Formula; Space group; Case; Theory; Result
Au4Ag5; No. 139; -; DFT-r2SCAN; "density 14.10 g/cm³; energy above competing phases 9 meV/atom; cohesive energy 3.18 eV/atom; states at Fermi level 0.26 per eV per atom"
NiPdSi2; Pmc21; (111) surface, no spin; DFT-r2SCAN; surface energy 1.52 J/m²